Computed values

crystal	space group	system	method	remark	surface energy [J/m2]
Mn₆Co₅Ni	Immm	(001) slab, t_film = 18.0 Å	DFT-HSE06	doubtful: it includes the strain energy of another functional's geometry	1.18
Nb₃Cr	Fm3̄m	(110) slab, t_film = 9.0 Å	HISS	doubtful: it includes the strain energy of another functional's geometry	2.48
Sc2RuCo	Fm-3m	(110) surface, 8.8 Å film	HSE12s	doubtful: it includes the strain energy of another functional's geometry	2.20
Pd₂Ni₂AgIn₅	P3m1	(112̄0) slab, t_film = 6.6 Å	MACE-MPA-0 (machine-learned potential)	-	0.78
LaAuO₃	P2₁/m	(100) slab, t_film = 7.6 Å	SevenNet-l3i5 (machine-learned potential)	-	0.46
BaPd₂Al₅	Immm	(010) slab, t_film = 7.3 Å	DFT-r2SCAN	-	1.17
Sc₅Al₃	P4/mmm	(110) slab, t_film = 11.0 Å	DFT (LDA)	doubtful: it includes the strain energy of another functional's geometry	1.56
SrIr₂In₂	P4/nmm	(100) slab, t_film = 4.5 Å	PET-MAD-S 1.6 (machine-learned potential)	-	0.79
Ca2Mg3Ag	P63/mmc	(10-10) surface, 10.5 Å film	r²SCAN+D4	doubtful: it includes the strain energy of another functional's geometry	0.70
Pd₂Ni	C2/m	(001) slab, t_film = 11.6 Å	DFT-r2SCAN	doubtful: it includes the strain energy of another functional's geometry	1.35
NiCu2	P-3m1	(0001) surface, 18.4 Å film	EAM (force field)	-	2.05
CaAg₂In	P6₃/mmc	(101̄0) slab, t_film = 12.3 Å	SOGGA	doubtful: it includes the strain energy of another functional's geometry	1.08
LaAu₄	I4/mmm	(001) slab, t_film = 9.7 Å	optB86b-vdW	doubtful: it includes the strain energy of another functional's geometry	1.03
Ruddlesden-Popper Sr₂TiO₄	I4/mmm	(100) slab, t_film = 7.7 Å	DFT-r2SCAN	-	1.11
Cu₇GaSi₂	I4/mmm	(100) slab, t_film = 5.9 Å	DFT (LDA)	doubtful: it includes the strain energy of another functional's geometry	1.42
Rh₃Ga	Pmmn	(100) slab, t_film = 6.6 Å	DFT-PBEsol	-	1.87